r2SCAN + T-matrix and Boltzmann transport gives H in an interstitial position (H_i) in 4H-carborundum (P6_3mc) (4H structure, charge state +1, defect density 1e20 cm^-3, 300 K, BTE-RTA, electron-phonon scattering not included) (remark: this method missed its lab check on dopants that give free carriers; the defect's scattering is probably a little low; rough, as an atom is too loosely held to be harmonic) a frequency at which the cumulative κL reaches 50% of its total of 3.4 THz and a phonon MFP at 50% thermal conductivity accumulation of 650 nm.
r2SCAN + T-matrix and Boltzmann transport gives interstitial Mg in BN (F-43m) (charge +2, no free-carrier scattering, 1e20 defects/cm³, 300 K, relaxation-time approximation) (remark: this method missed its lab check on dopants that give free carriers; the defect's scattering is probably a little low) a frequency at which the cumulative κL reaches 50% of its total of 4.9 THz and a phonon MFP at 50% thermal conductivity accumulation of 750 nm.
PBEsol (partly with r2SCAN force constants) + T-matrix and Boltzmann transport predicts that a B-for-Mg substitution (BMg) in rock-salt magnesium monoxide (charge state 0, 1 unpaired spin, B displaced from the lattice site, defect density 1e20 cm⁻³, RTA at 300 K) (remark: the same calculation in r2SCAN missed its lab check; leaves out scattering by the defect's spin or reorientation) has a frequency at which the cumulative κL reaches 50% of its total of 5.3 THz and a phonon MFP at 50% thermal conductivity accumulation of 30 nm.
HSE06 (partly with r2SCAN force constants) + T-matrix and Boltzmann transport predicts that a substitutional In impurity (InC) in cubic diamond (carbon) (charge state +1, 2 unpaired electrons, free-carrier scattering neglected, defect concentration 1 × 10²⁰ cm⁻³, T = 300 K, RTA) (remark: the same calculation in r2SCAN missed its lab check on dopants that give free carriers; leaves out scattering by the defect's spin or reorientation; rough, as its spin state depends on the k-points) has a frequency at which the cumulative κL reaches 50% of its total of 11 THz and a phonon MFP at 50% thermal conductivity accumulation of 110 nm.
PBEsol (partly with r2SCAN force constants) + T-matrix and Boltzmann transport gives a Si-for-N substitution (SiN) in 2H-aluminium nitride (-1 charge state, 1 × 10²⁰ defects per cm³, at 300 K within the relaxation time approximation, excluding scattering by free carriers) (remark: the same calculation in r2SCAN missed its lab check on dopants that give free carriers; the defect's scattering is probably a little low; the change in the bonds probably reaches beyond the atoms calculated) a frequency at which the cumulative κL reaches 50% of its total of 3.2 THz and a phonon MFP at 50% thermal conductivity accumulation of 270 nm.
r2SCAN + T-matrix and Boltzmann transport predicts that a vacancy on N's site in wurtzite InN (P63mc) (charge +3, no free-carrier scattering, 1e20 defects/cm³, 300 K, relaxation-time approximation) (remark: this method missed its lab check on dopants that give free carriers; the defect's scattering is probably a little low; a lower structure may have been missed; this charge state may not be the stable one) has a frequency at which the cumulative κL reaches 50% of its total of 1.5 THz and a phonon MFP at 50% thermal conductivity accumulation of 170 nm.
PBEsol (partly with r2SCAN force constants) + T-matrix and Boltzmann transport predicts that interstitial O in zinc-blende InP (F-43m) (neutral, 1e20 defects/cm³, 300 K, relaxation-time approximation) (remark: the same calculation in r2SCAN missed its lab check; rough, as an atom is too loosely held to be harmonic) has a frequency at which the cumulative κL reaches 50% of its total of 1.2 THz and a phonon MFP at 50% thermal conductivity accumulation of 170 nm.
PBEsol (partly with r2SCAN force constants) + T-matrix and Boltzmann transport predicts that Cu in an interstitial position (Cu_i) in cubic boron monoarsenide (F-43m) (+1 charge state, 1 × 10²⁰ defects per cm³, at 300 K within the relaxation time approximation, excluding scattering by free carriers) (remark: the same calculation in r2SCAN missed its lab check on dopants that give free carriers) has a frequency at which the cumulative κL reaches 50% of its total of 3.7 THz and a phonon MFP at 50% thermal conductivity accumulation of 250 nm.